[GGA-PBE] ordered AlP₀.₂As₀.₈ [Imm2], (100) facet, slab thickness = 4.0 Å: ionization potential = 5.71 eV
[GGA-PBE] HfZrNbN₃ [Imm2], (010) facet, slab thickness = 9.0 Å: work function = 2.46 eV
[HSE06@PBE] Cs2ZrI6 [Fm-3m], (111) surface, 20.0 Å film: calculated smallest direct gap = 3.031 eV
[GGA-PBE] CuAl₄ [I4/m], (001) facet, slab thickness = 3.9 Å: density of states within about 0.2 eV of the Fermi level = 0.818 states/eV per atom
[GGA-PBE] Hf₂Sn₆PS₁₅ [Cm], near configuration: interaction energy of the pair (negative for attraction) = -0.511 eV
[PBE+rVV10L] In₂GaTe₄ [P3m1], freestanding sheet, 2-layer slab: density of states within about 0.2 eV of the Fermi level = 0.484 states/eV per atom
[GGA-PBEsol] CaAu2Cd, (110) film, about 7 Å thick, with In for the outermost Ca: mean distance to the nearest neighbour = 2.901 Å, height between the outermost atoms = 5.066 Å, distance from a replaced site to the nearest atom of the rest of the film = 2.954 Å
[r²SCAN] Al₄BSbAs₄ [Imm2]: calculated band gap = 1.33 eV
[rVV10] IrPd₂NiGe₂ [P2₁/m], (010) facet, slab thickness = 3.8 Å: density of states within about 0.2 eV of the Fermi level = 0.750 states/eV per atom
[GGA-PBEsol] GaAlN2 [P3m1], C substituting for N (site 3 of 6), 1 in 24: substitution energy = 4.92 eV
[SevenNet-0 (machine-learned potential)] CsCl-type LiAg [Pm3̄m], (110) facet, slab thickness = 8.9 Å: surface energy = 0.54 J/m²
[LDA] FeCo₂Pt [C2/m]: lattice constant a = 8.326 Å, lattice constant b = 2.580 Å, lattice constant c = 4.397 Å, β of the conventional cell = 101.0 °
[PET-OMat-S (machine-learned potential)] Co₂NiSi₆ [P3̄m1], (112̄0) facet, slab thickness = 7.5 Å: surface energy = 1.53 J/m²
[PBE+U] ordered Cd₀.₅Zn₀.₅O [P4̄m2]: calculated band gap = 0.15 eV
[PBE+D3(BJ)] GaAl₅As₆ [Pmm2], Si_As defect (site 2 of 4), substituted fraction x = 1/12: calculated widest gap near the Fermi level = 1.004 eV, calculated gap between filled and empty levels = 0.000 eV
[PET-OMat-S (machine-learned potential)] TiWTa4Al18 [Cmmm]: volume = 15.8 Å³ per atom